DFT results

(11-20)-oriented InTi4GeC2 surface (space group P-6m2), 7.7 Å thick film / DFT-PBEsol / E_vac − E_F 3.49 eV
Zr3NO (space group R-3), (0001) surface, 10.4 Å film / DFT-PBEsol / E_vac − E_F 4.14 eV
Nb10Ge7 (space group P-31m), (11-20) surface, 7.8 Å film / DFT-r2SCAN / E_vac − E_F 4.06 eV
(10-11)-oriented hexagonal VB2 surface, 3.9 Å thick film / r²SCAN+D3(BJ)-ATM / E_vac − E_F 4.83 eV; vs measured: VB2 (P6/mmm): work function = 3.88 eV (probably effective work function, thermionic emission)
(110)-oriented Zn2NiRh surface (space group Fm-3m), 8.2 Å thick film / DFT-HSE06 / E_vac − E_F 4.63 eV
Ti5Ir6Zn (space group Immm), (001) surface, 18.5 Å film / r²SCAN+D3(BJ)-ATM / E_vac − E_F 4.62 eV
PdNiIn2Bi (space group P3m1), (11-20) surface, 8.9 Å film / DFT-r2SCAN / E_vac − E_F 4.32 eV
In2ZnBa5, slab model of the (010) surface, ca. 7 Å thick, in the ordered crystal's own setting, outermost Ba sites occupied by La / DFT-PBEsol / E_vac − E_F 2.60 eV